{"formula": "La₃Al₅O₁₂ garnet", "case": "gap: HSE06, wavelength: 589, thickness: 500", "xc": "r2SCAN with independent particles and HSE06's gap, where absorption reaches 1 per μm", "remark": "0.71 eV above the gap", "threshold energy hν for an absorption coefficient of 1 per micron [eV]": 5.95}
{"formula": "Mg₆GeO₈", "sg": "Fm3̄m", "case": "gap: G0W0, wavelength: 150, thickness: 500", "xc": "r2SCAN with independent particles and G0W0's gap, where absorption reaches 1 per μm", "threshold energy hν for an absorption coefficient of 1 per micron [eV]": 7.61}
{"formula": "Tl₃PaF₈", "sg": "Pm3̄m", "case": "gap: HSE06, wavelength: 589, thickness: 500", "xc": "r2SCAN with independent particles and HSE06's gap, where absorption reaches 1 per μm", "threshold energy hν for an absorption coefficient of 1 per micron [eV]": 4.48}
{"formula": "CaAl₂Se₂S₂", "sg": "Cccm", "case": "gap: HSE06, wavelength: 589, thickness: 500", "xc": "r2SCAN with independent particles and HSE06's gap, where absorption reaches 1 per μm", "remark": "by direct transitions alone, 0.38 eV above the indirect gap", "threshold energy hν for an absorption coefficient of 1 per micron [eV]": 4.69}